Calculated properties

BaPbTe₂ (R3̄m)
functional: HSE
calculated least direct gap: 2.23 eV
calculated band gap with spin-orbit coupling: 1.42 eV

TiSi₂O₆ (C2)
functional: HSE
calculated least direct gap: 6.21 eV

BiAlSe3 (Ama2)
functional: HSE
calculated least direct gap: 2.48 eV

Ag₃VS₄ (P4̄3m)
functional: HSE
calculated least direct gap: 1.20 eV
calculated band gap with spin-orbit coupling: 0.61 eV

brookite (titanium dioxide)
functional: HSE
calculated least direct gap: 3.90 eV
density: 4.16 g/cm³
energy above competing phases: 17 meV/atom
observed: band gap 3.0 eV (brookite), density 4.133 g/cm³ (brookite, theoretical (X-ray) density)

KBaCaYTe₄ (P2/m)
functional: HSE
calculated least direct gap: 2.11 eV
calculated band gap with spin-orbit coupling: 1.79 eV

Mg(OH)F (magnesium hydroxyfluoride) (P3̄m1)
functional: HSE
calculated least direct gap: 7.15 eV

CsTaWN₄ (R3̄m)
functional: HSE
calculated least direct gap: 3.12 eV

AgCu₂VO₄ (C2/c)
functional: HSE
calculated least direct gap: 1.88 eV
calculated band gap with spin-orbit coupling: 1.84 eV

Cs₂NdTbTe₄ (P2/c)
functional: HSE
remark: 4f levels left out
calculated least direct gap: 1.94 eV
calculated band gap with spin-orbit coupling: 1.65 eV

LiBaCuF₆ (P312)
functional: r2SCAN+U
calculated least direct gap: 2.57 eV

CeThTi₆O₁₆ (Cm)
functional: HSE
calculated least direct gap: 3.16 eV

Sn₃I₄Br₂ (Fdd2)
functional: r²SCAN
calculated least direct gap: 2.52 eV

EuLu₆ZrMo₁₂O₄₈ (P1)
functional: HSE
calculated least direct gap: 0.85 eV

Na₃CuMgMo₃O₁₂ (Ia3̄)
functional: HSE
calculated least direct gap: 2.56 eV
calculated band gap with spin-orbit coupling: 2.53 eV

Cs₂AgBr₃ (Pnma)
functional: HSE
calculated least direct gap: 4.10 eV
calculated band gap with spin-orbit coupling: 4.01 eV

TlScHfSe₄ (Pnma)
functional: HSE
calculated least direct gap: 1.58 eV

Mg₄InSbTe₄ (Cmc2₁)
functional: HSE
calculated least direct gap: 2.23 eV
density: 4.09 g/cm³

La₂Pt₂O₅ (P4₂/m)
functional: HSE
calculated least direct gap: 3.28 eV

SrC₂ (strontium carbide) (P3₁21)
functional: HSE
calculated least direct gap: 4.02 eV

pyrochlore yttrium ruthenate
functional: HSE
calculated least direct gap: 1.79 eV
calculated band gap with spin-orbit coupling: 1.58 eV

Rb₂PtP₂ (Cmcm)
functional: HSE
calculated least direct gap: 1.54 eV
calculated band gap with spin-orbit coupling: 1.41 eV

K₂Na₄Sr₁₂O₁₅ (I4/mmm)
functional: HSE
calculated least direct gap: 3.40 eV

chalcopyrite MgSnAs₂ (I4̄2d)
functional: HSE
calculated least direct gap: 1.30 eV
calculated band gap with spin-orbit coupling: 1.21 eV